Simulation summary

Formula & Symmetry & System & Theory & Remark & Result \\
\hline
pseudobrookite-type TiAl$_{2}$O$_{5}$ & - & point defect $\mathrm{Cd_{Al}}$, substituted fraction x = 1/12 & HSE06 hybrid DFT & doubtful: it includes the strain energy of another functional's geometry & substitution energy E$_{sub}$ 8.5 eV \\
AlCuSeTe & #24 & - & HSE06 hybrid DFT & - & mean atomic volume 25 Å³/atom \\
VTi$_{4}$C$_{2}$N$_{3}$ & #160 & - & HSE06 hybrid DFT & - & electronic DOS in a window of about ±0.4 eV centered on the Fermi energy 0.307 states/eV per atom \\
K2SnSe3 & P-1 & neutral K vacancy (6-fold site), 36-atom cell, from the pure elements & SevenNet-0 (machine-learned potential) & - & formation energy E$_{f}$ 2.6 eV \\